{"compound": "gaseous RuCl2Br2", "system": "name: dibromodichlororuthenium", "method": "r²SCAN-D4//ωB97X-D3(BJ)", "relative electronic energy of the triplet (singlet = 0) [eV]": 0.15, "singlet–quintet electronic energy gap (E_quintet − E_singlet) [eV]": -0.01}
{"compound": "gaseous NbO(OMe)2⁻", "system": "singlet, anion of: dimethoxooxoniobium", "method": "ωB97M-V//ωB97X-D3(BJ)", "relative electronic energy of the triplet (singlet = 0) [eV]": 0.45}
{"compound": "gaseous CoCp(CO)(N2)", "system": "name: carbonyl(cyclopentadienyl)(dinitrogen)cobalt", "method": "ωB97M-V//ωB97X-D3(BJ)", "remark": "a ground state's spin is unsure", "relative electronic energy of the triplet (singlet = 0) [eV]": 0.11}
{"compound": "gaseous IrHF3⁺", "system": "singlet, cation of: trifluorohydridoiridium", "method": "B2GP-PLYP-D3(BJ)//ωB97X-D3(BJ)", "relative electronic energy of the triplet (singlet = 0) [eV]": 0.50}